First-principles data

1. amorphous oxide with a metal composition of In:Ga:Zn = 1:3:6, O atom (neighbours Zn at 1.99 Å (which has 4 O), In at 2.09 Å (5 O), Zn at 2.16 Å (4 O), Zn at 2.16 Å (5 O); 2.43 Å from the defect) at interstitial H (charge 0; as H on metal; nearest metals Zn at 1.7 Å, Zn at 1.7 Å, Ga at 2.5 Å, Zn at 2.9 Å and In at 3.4 Å): r2SCAN meta-GGA (remark: a learned potential made the glass; the structure isn't a minimum in HSE06; this form is never the stable one in HSE06) integrated s spin density within the atom's PAW sphere 0.004 electrons, p contribution to the atom's net spin in its projector augmented-wave (PAW) sphere 0.084 electrons
2. amorphous InGaZnO4 of low density (5.24 g/cm³), O atom (bonded to 2 In, 1 Ga and 1 Zn; to 1 In, 1 Ga and 2 Zn without the defect; 2.50 Å from the defect) at an O vacancy holding one H (charge +1; as H on metal; the missing O was bonded to 2 In and 1 Zn; nearest metals In at 2.0 Å, In at 2.1 Å, Zn at 2.2 Å, Zn at 3.1 Å and Ga at 3.2 Å): r2SCAN meta-GGA (remark: not checked against measurements; a learned potential made the glass; without the cell's charged background, about 0.2 eV higher per unit of positive charge; with the core hole its sign may differ) O 1s BE shift (initial state only) vs. mean O BE of the defect-free film 0.05 eV, defect-induced initial-state shift in the O 1s binding energy of the same atom 0.50 eV
3. polar orthorhombic (Pca21) Hf0.5Zr0.5O2 with La on 12.5% of the cation sites and W on 6.25% of the cation sites, stress-free, one quasi-random Hf13Zr13La4W2O64 cell: HSE06 hybrid DFT (remark: not checked against measurements) calculated bandgap (counting any defect levels) 4.07 eV
4. surface reaction Rh(CH2CHCH2)2* → Rh(CH2CHCH2)(CH2CHCH)* + H* on the Si-terminated MnP-type RhSi(011) surface (axes b < a < c): optB88-vdW//rev-vdW-DF2 (remark: this method puts whole depositions too far uphill) ΔE_rxn (species adsorbed separately) -0.11 eV
5. the aqueous cleavage of the Si-O bond of Si(NH2)3-OSiH3 (a cluster model of silicon oxynitride) by water (helped by H3PO4), 3 further explicit waters, etchant at 1 mol/L, associative path: ωB97M-V/SMD//B3LYP-D4 (remark: this method missed its lab check; the change with temperature is unreliable; probably overstates the barrier, as another protonated group would leave first) ΔG‡(80 °C, largest rise from reactants or any earlier minimum, incl. off-path) 100.7 kJ/mol, base-10 logarithm of the per-bond Eyring rate in s⁻¹ at 80 °C and an etchant concentration of 1 mol L⁻¹ -2.0, ΔG‡(160 °C, largest rise from reactants or any earlier minimum, incl. off-path) 101.8 kJ/mol, base-10 logarithm of the per-bond Eyring rate in s⁻¹ at 160 °C and an etchant concentration of 1 mol L⁻¹ 0.7
6. surface step SiH2OC(CF3)(CHC(CF3)(O))* → SiHOC(CF3)(CHC(CF3)(O))* + H* on the Ru(0001) surface: RPBE//rev-vdW-DF2 (remark: not checked against measurements) ΔE_rxn (species adsorbed separately) -0.04 eV
7. Si44O66 model of amorphous SiOₓ with x = 1.5, one H2 molecule, at the saddle point of the hop through one cell's limiting aperture, a ring window of 8 Si and 7 O atoms, centered 1.86 Å from the closest atom of the undeformed glass, nearest contact H–O 2.23 Å: r²SCAN+rVV10 (remark: the glass is a bond-switching model) largest harmonic wavenumber of the guest species with the host immobilized 4460 cm-1, 2nd highest harmonic vibrational wavenumber of the guest in the rigid glass 830 cm-1, 3rd highest guest harmonic frequency in the frozen-host approximation 510 cm-1, harmonic wavenumber ν̃ of the 4th highest guest mode in a rigid glass matrix 380 cm-1, harmonic wavenumber ν̃ of the 5th highest guest mode in a rigid glass matrix 270 cm-1
8. a single Cu adatom on W(110) under 1.5% of biaxial tension: RPBE (remark: not checked against measurements) adatom migration barrier for hopping in the most favorable direction 0.267 eV
9. amorphous HfO2 with 6.7 OH per nm², reaction PH3 → PH2* + H*, 1.19 nm² cell, gas at 10 Pa: transition-state theory on r²SCAN+rVV10 (remark: this method missed its lab check on sticking probabilities; a lower path may exist; one patch of a glass that a learned potential made; other bonds change too; with estimated vibrations) base-10 logarithm of the Arrhenius A factor for reaction from the adsorbed precursor state in s⁻¹ at 250 °C 11.5, lg(k/s⁻¹) for the reaction starting from the adsorbed state, 250 °C -6.8
10. cluster of 5 rhodium atoms on the (0001) face of α-Al2O3 fluorinated with 15.3 bridging fluorine atoms per square nanometer, before reaction with the surface: r²SCAN+rVV10 (remark: this method missed its lab check; the flat form isn't level) energy of the heaped or upright form less the flat-lying form -1.15 eV
11. a-SiO2 surface at a coverage of 4.1 OH/nm², band of the skeletal bend at CH bonded to two C and Hf (mixed with the skeletal bend at Hf bonded to five C, two N and O; bend of CH bonded to two C and Hf; the higher in wavenumber of 2 such; 2 modes per cell) at the reacting site before the step O-H* + O-Hf(C5H5)(NMe2)2* → (O)2Hf(C5H5)(NMe2)* + HNMe2 (earlier: HfCp(NMe2)3 binds at O-H and loses NMe2 as HNMe2), 1.5 nm² per periodic cell: DFT (PBEsol) (remark: not checked against measurements; one small patch, and a learned potential made the glass; rough, from few k-points) sum of the two in-plane components of the infrared intensity per cell 2.1 km/mol
12. HfZrO4 (Pc, #7), substitutional gallium impurity at the hafnium site, ferroelectric orthorhombic phase with alternating (001) planes of Hf and Zr, q = 0, S = 1/2, near-C1 symmetry: r²SCAN on HSE06 geometries (remark: a lower, rearranged state exists) total spin-up minus spin-down population of the Ga atoms -0.01 electrons, total spin-up minus spin-down population of the Hf atoms -0.01 electrons, total spin-up minus spin-down population of the O atoms 1.04 electrons, total spin-up minus spin-down population of the Zr atoms -0.02 electrons